Simulation summary

Crystal	Symmetry	System	Functional	Remark	Result
InAlP2 (P-4m2) with Ge on 3.12% of the In sites (3.4×10²⁰ cm⁻³)	-	ordered alloy, periodic array of neutral dopants, at the undoped r2SCAN lattice, no spin-orbit coupling	LAK on r2SCAN geometries	not checked against measurements	energy of the electron valley a fraction 0.21 from Γ toward Z, referenced to the CBM, undoped host 0.137 eV; variation with doping of Ec − E_CBM for the valley at 0.21 of the way from Γ to Z 0.036 eV; EC,R − E_CBM (undoped host) 0.323 eV; variation with doping of Ec,R − E_CBM 0.070 eV
a 3-atom Zn cluster on Si(111), with one CH3 on each top Si atom	-	lowest heaped or upright form	r2SCAN+rVV10	-	minimum Zn–Zn distance within the cluster 2.70 Å; shortest bond length to surface H 3.03 Å; Σq_Bader over the cluster atoms 0.04 e; net Hirshfeld spin moment of the cluster 0.0 Bohr magnetons; cluster adhesion energy referenced to the unrelaxed gas-phase cluster in its supported shape (positive means bound) 0.24 eV
nucleophilic cleavage of the Si–O bond of Si(OH)3–OGa(OH)2(H2O), a molecular model of gallium silicate, by the F⁻ ion in water	-	3 additional explicit water molecules, 1 M etchant, associative pathway, not the lowest path found	ωB97M-V/C-PCM//B3LYP-D4	this method missed its lab check; the metal has fewer neighbors than in many solids, so may react far more easily than its film; the metal may hold too few waters; forms with a further bridge, which can be much lower, were left out	activation free energy at 25 °C (largest rise from the reactants or any earlier minimum) 72.9 kJ/mol
the gas-phase oxidative addition Ru(C6H6) + PH3 → RuH(C6H6)(PH2)	-	-	ωB97X-D3(BJ)	-	length of the phosphorus–hydrogen bond that reacts in the second reactant 1.42 Å; Mayer bond order (MBO) of the reactive P–H bond in the second reactant 0.98; net atomic charge of P in the second reactant from Hirshfeld analysis 0.02 e
a shorted capacitor of polar (Pca21) HfO2 (001) between Ti-ended TiN(111) electrodes	-	8 cation planes thick, rock-salt TiN strained to fit the film, abrupt single-domain model, polarization counted from cubic fluorite, with 1/2 O removed and 1/2 F added for each outermost cation at its top interface, polarized toward the top interface	TASK on r2SCAN+rVV10 geometries	not checked against measurements	internal electric field along the film normal (positive along the polarization) -1.1 MV/cm
interstitial H near the interface of HfO2 on Ge(001)	-	0.4 Å into the Ge from interface 2, the lower (001) face of Ge against HfO2, bonded to 1 O at charge +1, bonded to 1 O at charge -1, Fermi level at the VBM of Ge, against H2 molecules	DFT-HSE06	one site in one model; its rebonding leaves an atom further out short of a bond; not checked against measurements	formation energy of the defect with charge q = 0 1.68 eV
H interstitial in 3:1:2 (In:Ga:Zn) amorphous In-Ga-Zn oxide	-	independent structural model 2 with 168 atoms	DD-PBE0 + transition-state theory with r2SCAN prefactors	a learned potential made the glass; the activation energy is too high, to judge by measurements	base-10 logarithm of the defect diffusivity in cm²/s at 100 °C in the +1 charge state -20.8; base-10 logarithm of the defect diffusivity in cm²/s at 200 °C in the +1 charge state -16.6; base-10 logarithm of the defect diffusivity in cm²/s at 300 °C in the +1 charge state -13.9; base-10 logarithm of the defect diffusivity in cm²/s at 400 °C in the +1 charge state -12.0
CoCp(CO)2 adsorbed on bare β-Ga2O3(010)	-	molecular adsorption, coverage 0.73 nm⁻²	r2SCAN+rVV10	the surface is metastable, as it has a lower form; a bond of the surface opens	surface deformation energy 4.62 eV; deformation energy of the adsorbate 2.49 eV; interaction energy of the deformed adsorbate and surface -9.79 eV; non-local dispersion part of the adsorption energy -0.56 eV
gaseous Mg(EtCp)(OH)	-	name: (ethylcyclopentadienyl)(hydroxo)magnesium	PBE0-D3(BJ)//ωB97X-D3(BJ)	not checked against measurements; the ion is at best metastable	electron affinity E(optimized neutral) − E(optimized anion) 0.16 eV; anion vertical electron detachment energy (VEDE) 0.76 eV
H2* dissociation to 2 H* on PF3/Mo(110) at a coverage of 3.6 PF3/nm²	-	lateral cell area: 1.12 nm²	rev-vdW-DF2	this method missed its lab check on clean surfaces' barriers; it may split as it lands	barrier height from the adsorbed reactant to the transition state 0.12 eV
O_As point defect close to the Al2O3/In0.5Ga0.5As(001) interface, As-terminated on the In0.5Ga0.5As side	-	9.4 Å into the In0.5Ga0.5As from interface 2, the lower As-terminated (001) face of In0.5Ga0.5As against Al2O3, at a site bonded to 2 Ga + 2 In	DFT-HSE06	one site in one model; one charge is only metastable; this method missed its lab check; includes rebonding	configuration-coordinate difference ΔQ between the 0 and -1 charge states 12.6 amu^½ Å
Si2N2O	Cmc21	Sb on Si's site, net spin 1 μB at charge -2 and 0 μB at charge -3, in a metastable form at charge -2	HISS	one charge is never the lowest (negative U); the same atoms are lower as another defect	configuration-coordinate difference ΔQ between the q = -2 and q = -3 equilibrium geometries 3.20 amu^½ Å; largest single-atom relaxation between charge states -2 and -3 0.50 Å
NiSi2 (nickel silicide)	Fm-3m, no. 225	fluorite structure, (001)[110] shear, other stress components relaxed	DFT-r2SCAN	past the peak, where the crystal may have given way; past the first instability in r2SCAN	relative volume change at 40.2% shear strain 9.3 %
clean Au(111) surface after uptake of 27.5 F atoms/nm²	-	A = 0.87 nm² per surface cell	r2SCAN+rVV10	a rebuilt layer, which a real surface needn't reach	⟨q_Bader⟩, added F, CN_Au = 2 -0.58 e; r(F-Au), average bond length for added F atoms bonded to 2 Au 2.124 Å
the gas-phase abstraction Zn(CH3)2 + NH2 → Zn(CH2)(CH3) + NH3	-	-	transition-state theory with Eckart tunneling on ωB97M-V//ωB97X-D3(BJ)	-	log₁₀[k∞(100 °C)/(cm³ molec⁻¹ s⁻¹)] -16.6; log₁₀[k∞(200 °C)/(cm³ molec⁻¹ s⁻¹)] -15.8; log₁₀[k∞(300 °C)/(cm³ molec⁻¹ s⁻¹)] -15.3; log₁₀[k∞(400 °C)/(cm³ molec⁻¹ s⁻¹)] -14.8
ZB AsGa	-	platinum-on-gallium substitution (PtGa), charge 0, spin 3/2, about Td symmetry, nucleus: Ga with 4 As at 2.45 to 2.46 Å, 6.92 Å from the atom with the most spin, mean of 12 alike	DD-PBE0 on HSE06 geometries	the ground state is unsure; the isotropic part lacks core polarization	⁶⁹Ga isotropic hyperfine coupling 1.65 MHz; ⁶⁹Ga anisotropic hyperfine parameter b (A∥ = a + 2b) 0.22 MHz
the aqueous equilibrium [TiO(H2O)5]²⁺ + C9H7NO ⇌ [TiO(C9H7NO)(H2O)4]²⁺ + H2O	-	ligand, in any protonation state: 8-hydroxyquinolinate	r2SCAN-D4/SMD//B3LYP-D4 with 12 explicit outer waters	not checked against measurements, and ωB97M-V/SMD's mean absolute error on binding constants is 2.5 log units	log Keq at 25 °C 8.3
clean Pt(111) surface	-	band of the Ru-O stretch of O bonded to Ru (one mode per cell) at the reacting site after the step RuO4 → RuO3* + O*, A_cell = 1.1 nm²	DFT-PBEsol	not checked against measurements; the product may have lower forms	infrared intensity I⊥ (per cell, field perpendicular to the surface plane) 65 km/mol
P on Ge's site near the interface of pseudomorphic Si0.5Ge0.5 on Si(001)	-	at a depth of 3.5 Å in the Si0.5Ge0.5 from interface 1	DFT-r2SCAN	one site in one model; shallow levels aren't counted	stable charge state q for EF anywhere in the Si0.5Ge0.5 band gap 1 e
gaseous HfCp(OMe)2	-	name: (cyclopentadienyl)dimethoxohafnium	G0W0@ωB97X-D3(BJ)//ωB97X-D3(BJ)	not checked against measurements	ionisation energy of occupied level 13, counted from the highest, degenerate levels grouped 17.6 eV; ionisation energy of occupied level 14, counted from the highest, degenerate levels grouped 18.0 eV; ionisation energy of occupied level 15, counted from the highest, degenerate levels grouped 21.6 eV; ionisation energy of occupied level 16, counted from the highest, degenerate levels grouped 22.5 eV; ionisation energy of occupied level 17, counted from the highest, degenerate levels grouped 26.9 eV; ionisation energy of occupied level 18, counted from the highest, degenerate levels grouped 29.7 eV
TiAlN2	I41/amd	interstitial B, under 1 bar each of B2H6 and H2, if no compound forms	PBEsol on rescaled r2SCAN geometries	not checked against measurements	log10 of the boron solubility (atoms per host atom) at 100 °C -63.1; log10 of the boron solubility (atoms per host atom) at 400 °C -32.7; log10 of the boron solubility (atoms per host atom) at 800 °C -18.5
single-layer GaSe-structured AlS atop a polar single layer of α-In2Se3-structured Ga2S3	-	polar layer's dipole facing GaSe-type AlS, which lies on its fourfold side, 1×1 on 1×1 cells, polar layer strained	r2SCAN+rVV10	not checked against measurements	binding energy between the layers 15.44 meV/Å^2; van der Waals gap (distance between facing atomic planes) 3.230 Å; V(top vacuum) − V(bottom vacuum) 1.630 V; electron transfer from the polar layer to GaSe-type AlS -0.34 ×10¹² cm⁻²
a-InGaZnO (In:Ga:Zn = 4:1:1)	-	O atom (bonded to 3 In; 3.45 Å from the defect) at an O vacancy holding one H (charge -1; as H on metal; the missing O was bonded to 4 In; nearest metals In at 1.6 Å, In at 2.0 Å, In at 2.3 Å, In at 2.7 Å and In at 3.8 Å)	LAK on r2SCAN geometries	such values missed their lab check; a learned potential made the glass; it may ionize in a larger cell; metals trap two of the electrons, and in HSE06 such forms are almost never as stable as charge +1	¹⁷O quadrupolar coupling constant C_Q 4.40 MHz
a-InGaZnO (In:Ga:Zn = 1:1:4)	-	metal with a share of the trapped electrons at an O vacancy (charge 0)	r2SCAN ΔSCF	not checked against measurements; a learned potential made the glass; some sites include a lasting rearrangement of the glass	Ga 2p ⟨ΔEb⟩ over 12 Ga sites (zero at the mean Ga binding energy of the film without defects) -0.31 eV; ΔEB(Ga 2p) relative to the Ga average in the defect-free film (minimum of 12 Ga sites) -0.62 eV; Eb(Ga 2p, highest of 12 Ga sites) − Eb(Ga 2p, defect-free film mean) 0.00 eV; 1-standard-deviation spread of the Ga 2p XPS chemical shift over the 12 sites at which that atom is gallium 0.16 eV